Ti₄Si₃Ge (Cmmm) was studied in LDA, where its density of states within about 0.4 eV of the Fermi level equals 0.602 states/eV per atom.
Within rSCAN, a neutral vacancy on the molybdenum sublattice (V_Mo) in MoAlB MAB phase (30-atom cell) is found to have a density of states within about 0.4 eV of the Fermi level of 0.296 states/eV per atom.
Within r²SCAN, WMoP₂As₂ (Cm) is found to have a density of states within about 0.4 eV of the Fermi level of 0.203 states/eV per atom.
Within r²SCAN, a neutral vacancy on the niobium sublattice (V_Nb) in HfZrNbN₃ (Imm2) (30-atom cell) is found to have a density of states within about 0.4 eV of the Fermi level of 0.268 states/eV per atom.
Neutral lithium on the copper site (Li_Cu) (site 1 of 2) in LiCu₃ (I4/mmm) (32-atom cell) was studied in PBEsol (remark: doubtful), where its density of states within about 0.4 eV of the Fermi level equals 0.312 states/eV per atom.
Ga₅Al₃N₃Sb₄As (P3m1) was studied in PBE+D2, where its density of states within about 0.4 eV of the Fermi level equals 0.232 states/eV per atom.
Within PBE, TiSi (Cmmm) is found to have a density of states within about 0.4 eV of the Fermi level of 0.603 states/eV per atom.
Neutral titanium on the niobium site (Ti_Nb) in TiNbCN (R3m) (28-atom cell) was studied in PBE, where its density of states within about 0.4 eV of the Fermi level equals 0.336 states/eV per atom.